Simulation summary

Calculations on antipolar o-HfO2 (Pbca) with 3.12% Be cation substitution compensated by 1.56% vacancies on the O sublattice (on a (001) polar-phase template at +2% epitaxial strain, in its own energetically favored orientation, one Hf31BeO63 quasirandom configuration) with HSE06 on r2SCAN+rVV10 geometries (remark: not checked against measurements) yield a highest occupied level relative to that of the polar Pca2_1 film, aligned at the anions of -0.18 eV and a lowest unoccupied level relative to that of the polar Pca21 film, aligned at the anions of -0.22 eV.
Calculations on t-phase Hf0.5Zr0.5O2 (P42/nmc) with 3.12% Ba (cation-site basis) and 1.56% compensating O vacancies (O-site basis) (on a (001) polar-phase template at -1% epitaxial strain, in its own energetically favored orientation, one Zr16Hf15BaO63 quasirandom configuration) with HSE06 on r2SCAN+rVV10 geometries (remark: not checked against measurements; the tetragonal cell is distorted, and is tetragonal only on average) yield a highest occupied level relative to that of the polar Pca2_1 film, aligned at the anions of -0.05 eV and a lowest unoccupied level relative to that of the polar Pca21 film, aligned at the anions of 0.04 eV.
Calculations on Pca2₁ ZrO2 with 12.5% La on cation sites, compensated by vacancies on 3.12% of O sites (on a (111) polar-phase template at 0% epitaxial strain, in its own energetically favored orientation, one Zr28La4O62 quasirandom configuration) with HSE06 on r2SCAN+rVV10 geometries (remark: not checked against measurements; the polar phase is strongly distorted; the best-oriented polar phase is strongly distorted) yield a highest occupied level relative to that of the polar Pca2_1 film, aligned at the anions of 0.00 eV and a lowest unoccupied level relative to that of the polar Pca21 film, aligned at the anions of 0.00 eV.
Calculations on tetragonal (P42/nmc) Hf0.5Zr0.5O2 doped with 12.5 at.% Ti (cation basis) (on a (001) polar-phase template at +2% epitaxial strain, in its own energetically favored orientation, one Hf14Zr14Ti4O64 quasirandom configuration) with HSE06 on r2SCAN+rVV10 geometries (remark: not checked against measurements; the tetragonal cell is distorted, and is tetragonal only on average) yield a highest occupied level relative to that of the polar Pca2_1 film, aligned at the anions of -0.08 eV and a lowest unoccupied level relative to that of the polar Pca21 film, aligned at the anions of 0.31 eV.
With HSE06 on r2SCAN+rVV10 geometries, we obtain for Pca2₁ HfO2 with 6.25% Ba on cation sites, compensated by vacancies on 3.12% of O sites (on a (111) polar-phase template at +2% epitaxial strain, in its own energetically favored orientation, one Hf30Ba2O62 quasirandom configuration) (remark: not checked against measurements) a highest occupied level relative to that of the polar Pca2_1 film, aligned at the anions of 0.00 eV and a lowest unoccupied level relative to that of the polar Pca21 film, aligned at the anions of 0.00 eV.
With HSE06 on r2SCAN+rVV10 geometries, we obtain for monoclinic P21/c ZrO2 with uncompensated V_O on 3.12% of the O sites (epitaxially matched to polar-phase (111) at 0% in-plane biaxial strain, oriented to minimize its own energy, Zr32O62 cell) (remark: not checked against measurements; the monoclinic phase is strongly distorted) a highest occupied level relative to that of the polar Pca2_1 film, aligned at the anions of 0.50 eV and a lowest unoccupied level relative to that of the polar Pca21 film, aligned at the anions of 0.07 eV.
With HSE06 on r2SCAN+rVV10 geometries, we obtain for antipolar o-ZrO2 (Pbca) with 12.5% Gd cation substitution compensated by 3.12% vacancies on the O sublattice (on a (001) polar-phase template at +2% epitaxial strain, in its own energetically favored orientation, one Zr28Gd4O62 quasirandom configuration) (remark: not checked against measurements; a more distorted form of the stress-free polar phase is lower; 4f levels left out) a highest occupied level relative to that of the polar Pca2_1 film, aligned at the anions of -0.07 eV and a lowest unoccupied level relative to that of the polar Pca21 film, aligned at the anions of 0.18 eV.
Calculations on non-polar orthorhombic (Pbcn) HfO2 with Sn on 6.25% of the cation sites (clamped to the polar phase's (001) plane at +2% biaxial strain, in its own lowest orientation, one quasi-random Hf30Sn2O64 cell) with HSE06 on r2SCAN+rVV10 geometries (remark: not checked against measurements) yield a highest occupied level relative to that of the polar Pca2_1 film, aligned at the anions of -0.10 eV and a lowest unoccupied level relative to that of the polar Pca21 film, aligned at the anions of -0.15 eV.
With HSE06 on r2SCAN+rVV10 geometries, we obtain for Mg-substituted m-phase Hf0.5Zr0.5O2 (P21/c) with a Mg cation fraction of 3.12% and a compensating O-vacancy fraction of 1.56% (on a (001) polar-phase template at +3% epitaxial strain, in its own energetically favored orientation, one Zr16Hf15MgO63 quasirandom configuration) (remark: not checked against measurements) a highest occupied level relative to that of the polar Pca2_1 film, aligned at the anions of 0.05 eV and a lowest unoccupied level relative to that of the polar Pca21 film, aligned at the anions of 0.20 eV.
With HSE06 on r2SCAN+rVV10 geometries, we obtain for antipolar orthorhombic (Pbca) HfO2 with Y on 6.25% of the cation sites and compensating vacancies on 1.56% of the O sites (clamped to the polar phase's (111) plane at 0% biaxial strain, in its own lowest orientation, one quasi-random Hf30Y2O63 cell) (remark: not checked against measurements) a highest occupied level relative to that of the polar Pca2_1 film, aligned at the anions of -0.12 eV and a lowest unoccupied level relative to that of the polar Pca21 film, aligned at the anions of 0.45 eV.
With HSE06 on r2SCAN+rVV10 geometries, we obtain for Pca2₁ HfO2 with 6.25% Nd on cation sites, compensated by vacancies on 1.56% of O sites (on a (001) polar-phase template at -2% epitaxial strain, in its own energetically favored orientation, one Hf30Nd2O63 quasirandom configuration) (remark: not checked against measurements; 4f levels left out) a highest occupied level relative to that of the polar Pca2_1 film, aligned at the anions of -0.08 eV and a lowest unoccupied level relative to that of the polar Pca21 film, aligned at the anions of -0.04 eV.